DFT results

Ag3HBr2 in P-3m1 | RPBE | lowest zone-center optical phonon frequency (negative if imaginary) -624.2 cm-1
orthorhombic HfSi4Ti2Zr in Pmmm, orthorhombic | PET-MAD-S 1.6 (machine-learned potential) | lowest zone-center optical phonon frequency (negative if imaginary) -98.98 cm-1
trigonal Al2Cu in P-3m1, trigonal, +0.5% uniaxial strain along [1-100] | EAM (force field) (remark: doubtful: it relaxed to a cell whose proportions differ from the given one's by over 8%) | lowest zone-center optical phonon frequency (negative if imaginary) 138.9 cm-1
tetragonal MgTe2Zn in P-4m2, tetragonal | MACE-MPA-0 (machine-learned potential) | lowest zone-center optical phonon frequency (negative if imaginary) 51.00 cm-1